Calculated properties

formula  symmetry  method  result
Sc4SnBiO  Cmcm  DFT (r2SCAN)  nearest-neighbour bond length d(Sc–O) 2.13 Å; nearest-neighbour bond length d(Sc–Sn) 2.94 Å; nearest-neighbour bond length d(Sc–Bi) 3.03 Å
Cu2CeKP2  P-3m1  DFT (r2SCAN)  average atomic basin volume of potassium from Bader analysis 21.2 Å^3; average atomic basin volume of cerium from Bader analysis 19.4 Å^3; average atomic basin volume of copper from Bader analysis 16.8 Å^3; average atomic basin volume of phosphorus from Bader analysis 26.0 Å^3